First-principles data

With ωB97M-V//ωB97X-D3(BJ), we obtain for gaseous IrCp(OH2) (name: aqua(cyclopentadienyl)iridium) a weight of Ir-centered 6s orbitals in the fragmented anion's excess-electron orbital of 73 %, a weight of C-centered 2p orbitals in the fragmented anion's excess-electron orbital of 5 %, a weight of Ir-centered 5d orbitals in the fragmented anion's excess-electron orbital of 4 %, a contribution from outside the free atoms' occupied shells to the added electron's orbital in the fragmented anion of 14 % and a ⟨r²⟩^(1/2) of the extra electron's orbital in the dissociated anion of 2.0 angstrom.